Computed values

## hexagonal Co₃GaPb₂ (space group P6/mmm), (0001) surface plane
r2SCAN meta-GGA results
vacuum work function: 4.28 eV

## 1T''-NbTe₂, (001) surface plane
r2SCAN meta-GGA results
vacuum work function: 4.99 eV

## tetragonal BaCu₉Sn₄ (space group I4/mcm), (001) surface plane
r2SCAN meta-GGA results
vacuum work function: 3.03 eV

## orthorhombic RuB₄ (space group Pnnm), (101) surface plane
r2SCAN+rVV10 results
vacuum work function: 4.70 eV

## monoclinic Dy₂Rh₃Si₅ (space group C2/c), (111) surface plane
r2SCAN meta-GGA results
vacuum work function: 4.13 eV

## BaAu3In3 (space group Pmmn), (121) surface
r2SCAN meta-GGA results
vacuum work function: 3.64 eV

## orthorhombic TaWB (space group Cmcm), (130) surface plane
r2SCAN meta-GGA results
vacuum work function: 4.14 eV

## hexagonal Th₅Pb₄ (space group P6₃/mcm), (101̄0) surface plane
r2SCAN meta-GGA results
vacuum work function: 3.87 eV

## monoclinic Ti₄TaIr (space group C2/m), (211̄) surface plane
r2SCAN meta-GGA results
vacuum work function: 3.63 eV

## orthorhombic YAlC (space group Cmcm), (130) surface plane
r2SCAN meta-GGA results
vacuum work function: 2.83 eV

## rhombohedral Y₂Ni₄Ga₃ (space group R3̄m), (101̄1) surface plane, nonmagnetic calculation
r2SCAN meta-GGA results
vacuum work function: 3.23 eV

## Nowotny phase Nb₅Si₃N, (0001) surface plane
r2SCAN meta-GGA results
vacuum work function: 3.46 eV